Simulation summary

Crystal, Space group, Functional, Result
K2P2S6, Immm, r2SCAN+rVV10, elongation of the Wulff polyhedron 1.38; degree of flatness of the equilibrium particle shape 1.152; percentage of total facet area from the dominant form in the equilibrium morphology 50 %; average surface energy γ_avg of the Wulff particle 0.18 J m⁻²; E_f of a 5 nm nanoparticle -0.756 eV atom⁻¹; sphericity (Wulff construction) 0.85
FeIr3O8, Immm, r2SCAN meta-GGA, elongation of the Wulff polyhedron 1.07; degree of flatness of the equilibrium particle shape 1.24; percentage of total facet area from the dominant form in the equilibrium morphology 38 %; average surface energy γ_avg of the Wulff particle 1.627 J m⁻²; E_f of a 5 nm nanoparticle -0.934 eV atom⁻¹; sphericity (Wulff construction) 0.92
HfNb6Mo2, C2/m, r2SCAN meta-GGA, elongation of the Wulff polyhedron 1; degree of flatness of the equilibrium particle shape 1; percentage of total facet area from the dominant form in the equilibrium morphology 22 %; average surface energy γ_avg of the Wulff particle 2.39 J m⁻²; E_f of a 5 nm nanoparticle 0.281 eV atom⁻¹; sphericity (Wulff construction) 0.95
Eu5Zr3S12, P-62m, r2SCAN meta-GGA, elongation of the Wulff polyhedron 1.47; degree of flatness of the equilibrium particle shape 1; percentage of total facet area from the dominant form in the equilibrium morphology 59 %; average surface energy γ_avg of the Wulff particle 0.57 J m⁻²; E_f of a 5 nm nanoparticle -2.024 eV atom⁻¹; sphericity (Wulff construction) 0.92
Ca2PaP3, C2/m, r2SCAN meta-GGA, elongation of the Wulff polyhedron 1; degree of flatness of the equilibrium particle shape 1.01; percentage of total facet area from the dominant form in the equilibrium morphology 67 %; average surface energy γ_avg of the Wulff particle 0.72 J m⁻²; E_f of a 5 nm nanoparticle -1.322 eV atom⁻¹; sphericity (Wulff construction) 0.81
Hf2BN, Cmcm, r2SCAN meta-GGA, elongation of the Wulff polyhedron 1.01; degree of flatness of the equilibrium particle shape 1.18; percentage of total facet area from the dominant form in the equilibrium morphology 53 %; average surface energy γ_avg of the Wulff particle 2.044 J m⁻²; E_f of a 5 nm nanoparticle -1.128 eV atom⁻¹; sphericity (Wulff construction) 0.87
BaYb2O4, Pnma, r2SCAN meta-GGA, elongation of the Wulff polyhedron 1.09; degree of flatness of the equilibrium particle shape 1.02; percentage of total facet area from the dominant form in the equilibrium morphology 20 %; average surface energy γ_avg of the Wulff particle 1.07 J m⁻²; E_f of a 5 nm nanoparticle -3.166 eV atom⁻¹; sphericity (Wulff construction) 0.94
RbNa5Bi2, P3m1, r2SCAN+rVV10, elongation of the Wulff polyhedron 1; degree of flatness of the equilibrium particle shape 1.54; percentage of total facet area from the dominant form in the equilibrium morphology 54 %; average surface energy γ_avg of the Wulff particle 0.25 J m⁻²; E_f of a 5 nm nanoparticle -0.394 eV atom⁻¹
ZrNiIr, P63/mmc, r2SCAN meta-GGA, elongation of the Wulff polyhedron 1.1; degree of flatness of the equilibrium particle shape 1; percentage of total facet area from the dominant form in the equilibrium morphology 23 %; average surface energy γ_avg of the Wulff particle 2.247 J m⁻²; E_f of a 5 nm nanoparticle -0.452 eV atom⁻¹; sphericity (Wulff construction) 0.98
Y2Mn2Co15, R-3m, r2SCAN meta-GGA, elongation of the Wulff polyhedron 1; degree of flatness of the equilibrium particle shape 1; percentage of total facet area from the dominant form in the equilibrium morphology 29 %; average surface energy γ_avg of the Wulff particle 2.132 J m⁻²; E_f of a 5 nm nanoparticle 0.104 eV atom⁻¹; sphericity (Wulff construction) 0.97
WNiP, P-62m, r2SCAN meta-GGA, elongation of the Wulff polyhedron 1.01; degree of flatness of the equilibrium particle shape 1; average surface energy γ_avg of the Wulff particle 1.78 J m⁻²; E_f of a 5 nm nanoparticle -0.181 eV atom⁻¹; sphericity (Wulff construction) 0.94
Tm2NpO6, P42/mnm, r2SCAN meta-GGA, elongation of the Wulff polyhedron 1.25; degree of flatness of the equilibrium particle shape 1; percentage of total facet area from the dominant form in the equilibrium morphology 35 %; average surface energy γ_avg of the Wulff particle 1.20 J m⁻²; E_f of a 5 nm nanoparticle -3.486 eV atom⁻¹; sphericity (Wulff construction) 0.94
X2-Lu2SiO5, C2/c, r2SCAN meta-GGA, elongation of the Wulff polyhedron 1.139; degree of flatness of the equilibrium particle shape 1.13; percentage of total facet area from the dominant form in the equilibrium morphology 19 %; average surface energy γ_avg of the Wulff particle 1.31 J m⁻²; E_f of a 5 nm nanoparticle -3.483 eV atom⁻¹; sphericity (Wulff construction) 0.92
anti-Ruddlesden–Popper Ca4Bi2O, -, r2SCAN+rVV10, elongation of the Wulff polyhedron 1; degree of flatness of the equilibrium particle shape 1.51; percentage of total facet area from the dominant form in the equilibrium morphology 40 %; average surface energy γ_avg of the Wulff particle 0.753 J m⁻²; E_f of a 5 nm nanoparticle -1.591 eV atom⁻¹; sphericity (Wulff construction) 0.89
ScMn2Al5, I4/mmm, r2SCAN meta-GGA, elongation of the Wulff polyhedron 1; degree of flatness of the equilibrium particle shape 1.04; average surface energy γ_avg of the Wulff particle 1.564 J m⁻²; E_f of a 5 nm nanoparticle -0.195 eV atom⁻¹
LiCaNi2Ge2, P-3m1, r2SCAN meta-GGA, elongation of the Wulff polyhedron 1.08; degree of flatness of the equilibrium particle shape 1; percentage of total facet area from the dominant form in the equilibrium morphology 40 %; average surface energy γ_avg of the Wulff particle 1.13 J m⁻²; E_f of a 5 nm nanoparticle -0.384 eV atom⁻¹; sphericity (Wulff construction) 0.94